formula; symmetry; functional; bulk modulus [GPa]
Zn3Se2O; Cmc21; DFT (PBEsol); 84